compound	space group	case	theory	result
LuZnPO	R-3m, no. 166	-	MACE-MPA-0+D3(BJ) (machine-learned potential)	formation energy -1.99 eV per atom
BaAgAl	P4/nmm, no. 129	-	PET-OMat-S (machine-learned potential)	bulk modulus 28 GPa
ordered Ba0.5Ca0.5Te	R-3m, no. 166	-	optB88-vdW	formation energy -1.89 eV per atom
TaVWRu	P4mm	-1.5% uniaxial strain along [110]	DFT (r2SCAN)	lattice constant a 3.100 Å; lattice constant c 6.269 Å; density 14.24 g/cm³; mean distance to the nearest neighbour 2.642 Å; shortest distance from W to its first shell of neighbours 2.609 Å; longest distance from W to its first shell of neighbours 3.266 Å
CoPdP	P4/nmm, no. 129	-	N12	density of states within about 0.2 eV of the Fermi level 0.242 states/eV per atom
ordered Al0.5Ga0.5N	Cmmm, no. 65	-	hybrid DFT (HSE06)	volume 11.3 Å³ per atom
InGa2BP4	R3m, no. 160	+1% equibiaxial strain in (0001)	DFT-PBEsol	energy relative to the unstrained cell 2.081 meV/atom; mean in-plane stress, positive in tension 1.715 GPa
Cu2AgC3N3S3	Cm, no. 8	-	LAK	calculated band gap 2.23 eV